## the gas-phase reaction MnCp(CO)2(SMe2) → MnCp(CO)2 + Me2S
r2SCAN-D4//PBE0-D3(BJ) results
remark: this method missed its lab check; a ground state's spin is unsure
bond dissociation enthalpy at 298 K: 153.4 kJ/mol

## gas-phase reaction Mo(PhEt)2 → Mo(PhEt) + PhEt, PhEt: ethylbenzene
ωB97M(2)//PBE0-D3(BJ) results
remark: not checked against measurements
bond dissociation enthalpy at 298 K: 390.0 kJ/mol

## gas-phase reaction Te(SMe)2 → Te(SMe) + SMe
ωB97M(2)//PBE0-D3(BJ) results
remark: not checked against measurements
bond dissociation enthalpy at 298 K: 210.4 kJ/mol

## the gas-phase reaction RhCp(CO)(thf) → RhCp(thf) + CO, thf: tetrahydrofuran
CCSD(T)//PBE0-D3(BJ) results
remark: not checked against measurements
bond dissociation enthalpy at 298 K: 214.0 kJ/mol